Simulation summary

Formula & Space group & System & Method & Remark & Result \\
\hline
the reaction 2 Ni(CH2CHCH2)Cp(g) + SiHCl3(g) + 3/5 H2(g) → Ni2Si(s) + 16/5 CpH(g) + 3 HCl(g) & - & - & ωB97M-V with measured sublimation enthalpies and rev-vdW-DF2's formation energy of the solid & this method missed its lab check & ΔH(298 K) of reaction -1.14 eV \\
4H-SiC & P63mc & N on C's site next to interstitial H, 4H polytype, charge 0, on the C site with 4 Si at 1.89 Å, atom: Si with 1 H at 1.66 Å, 3 C at 1.89 to 1.96 Å and 1 N at 1.93 Å, 1.7 Å from the defect & r²SCAN & - & ground-state Bader charge of Si 2.76 e; defect-induced change in the Bader charge on silicon 0.03 e \\
H loss from CH$_{3}$NCH$_{2}$* to give CH$_{3}$NCH* and H* on the Si-terminated (210) facet of HfSi (axis convention b < c < a) & - & - & harmonic transition-state theory on optB88-vdW//rev-vdW-DF2 & the same calculation in rev-vdW-DF2 missed its lab check on barriers & log10(k$_{1}$/s⁻¹), forward step, T = 200 °C 8.2; log10(k$_{1}$/s⁻¹), forward step, T = 300 °C 9.1; log10(k$_{1}$/s⁻¹), forward step, T = 400 °C 9.8; common logarithm of the rate constant of the back reaction in s⁻¹ per site, at 300 °C and unit coverages 8.5; log10 of the reactive sticking probability at 300 °C 0.0 \\
amorphous indium gallium zinc oxide with an atomic ratio of In:Ga:Zn = 10:1:1 & - & In atom (neighbours O at 2.08, 2.12, 2.15, 2.18 and 2.33 Å; nearest metal Zn at 3.05 Å), defect-free, melt-quenched sample 1 & LAK ΔSCF on r²SCAN geometries & not checked against measurements; a learned potential made the glass & core-electron binding energy shift ΔCEBE of In 3d from the In mean in the defect-free film 0.32 eV \\
bare Cu(111) surface & - & reaction 2 CH3S* → (CH3S)2 at a full inhibitor layer of methanethiol (bound by MeSH → CH3S* + ½ H2; 6.1 per nm²), 1.48 nm² supercell & r²SCAN+rVV10 & this method missed its lab check on layers' densities and losses & activation barrier 1.85 eV; reaction energy before product desorption 1.83 eV; ΔE$_{r}$ (gaseous product desorbed) 2.83 eV; E$_{des}$ of the gaseous product 1.00 eV \\
gas-phase reaction RhCl(cod) → Rh(cod) + Cl & - & cod: 1,5-cyclooctadiene & a collision-limit estimate on CCSD(T)//PBE0-D3(BJ) & not checked against measurements & upper-bound log10 k(p→∞) at 200 °C, with k in s⁻¹ -27.4; upper-bound log10 k(p→∞) at 300 °C, with k in s⁻¹ -19.6; upper-bound log10 k(p→∞) at 400 °C, with k in s⁻¹ -14.2 \\
bare Ru(0001) surface & - & reaction HfCp(NMe2)3 → Hf(C5H5)(NMe2)2* + NMe2* (HfCp(NMe2)3 = (cyclopentadienyl)tris(dimethylamido)hafnium) at a full inhibitor layer of benzenethiol (bound by PhSH → C6H5* + S* + ½ H2; 1.9 per nm²), in-plane cell area 1.57 nm², pressure of the gas 10 Pa & transition-state theory on r²SCAN+rVV10 & not checked against measurements; from a constrained structure, not a true saddle; the inhibitors move aside, over an unknown barrier; with estimated vibrations & log10 of the forward prefactor in s⁻¹ at 250 °C, with the adsorbed state as the initial state 8.4; lg(k/s⁻¹) for the reaction starting from the adsorbed state, 250 °C -8.9 \\
CH$_{2}$NH$_{2}$* → CH$_{2}$NH* + H* on the Si-terminated TaSi$_{2}$(10$\bar{1}$2) surface & - & - & harmonic transition-state theory on optB88-vdW//rev-vdW-DF2 & the same calculation in rev-vdW-DF2 missed its lab check on barriers; the surface itself rearranges & common logarithm of the rate constant of the back reaction in s⁻¹ per site, at 300 °C and unit coverages 1.9 \\
gas-phase reaction MgCp2(NMe3) → MgCp2 + NMe3 & - & - & CCSD(T)//PBE0-D3(BJ) & not checked against measurements & bond dissociation enthalpy at 298 K 22.2 kJ/mol \\
aqueous-phase Si–N bond cleavage by H2O in the silicon nitride model cluster Si(NH$_{2}$)$_{2}$F-NHSiH$_{3}$ & - & +6 explicit H2O, pure H2O, associative & r²SCAN-D4/SMD//B3LYP-D4 & this method missed its lab check; ωB97M-V's Si-N barriers are far below those from measured etch rates & effective activation Gibbs energy at 25 °C (maximum rise above the lowest preceding minimum, reactants included) 45.0 kJ/mol; per-bond log10 TST rate (rate in s⁻¹) in water alone at T = 25 °C 4.9 \\
interstitial H in amorphous Ga-Zn oxide (Ga:Zn = 1:1) & - & - & HSE06 (relaxed in HSE06) & a learned potential made the glass; not checked against measurements; the RPA puts such levels lower in energy & standard deviation across samples of the (+1/-1) charge transition level, using the most stable site for each charge state (hydride only for charge -1) 0.15 eV; SD over samples of the (+1/-1) charge-transition level between the most stable sites of each charge 0.14 eV \\
otherwise Cl-covered Si(001)-2×1 & - & reaction SiH3Cl(g) → SiH2Cl* + H* (dissociative adsorption) at the two atoms of one dimer (bare Si and bare Si), 2.36 nm² cell & HSE06-D3(BJ)//r²SCAN+rVV10 & not checked against measurements & reactant adsorption energy (negative if bound) -0.79 eV; E(product) − E(separated reactants) -2.57 eV \\
gas-phase reaction Ge(CF3)Cl3 → Ge(CF3)Cl2 + Cl & - & - & PBE0-D3(BJ) & - & length of the Ge-Cl bond to the dissociating ligand before dissociation 2.115 Å; total Wiberg-Mayer bond order to the leaving ligand 0.91; relaxed force constant of the breaking bond 275 N/m; Bader charge of the leaving ligand in the reactant -0.51 e; D$_{e}$ (frozen fragment geometries) 384 kJ/mol \\
AlN(10-10), with one OH on each top Al and one H on each top N & - & band of the bend of OH bonded to Al (mixed with the Al-O stretch of OH bonded to Al; 6 modes per cell), 0.9 nm² cell & r²SCAN+rVV10 & - & band composition (share of the assigned motion) 72 % \\
the gas-phase ligand exchange GeCl4 + SiH3N(CH3)2 → GeCl3N(CH3)2 + SiH3Cl & - & - & r²SCAN-D4//ωB97X-D3(BJ) & not checked against measurements & molar reaction enthalpy Δ$_{r}$H at T = 298 K -11.6 kJ/mol \\
amorphous SiO2 with one OH group to six Si (modelled as Si36O75H6) & - & reaction Si-O + H2O → Si-OH + H-O of one molecule with one Si-O bond, at one 1.62 Å bond picked as typical, with the attacked Si bonded to 4 O, and the leaving O to 2 Si at an angle of 142° to the bond & PBE0-D3(BJ) on r²SCAN+rVV10 geometries & the same calculation in r2SCAN+rVV10 missed its lab check on reaction energies; the glass is a bond-switching model & reaction energy relative to the gas-phase molecule and the pristine glass (negative = exothermic) 0.15 eV \\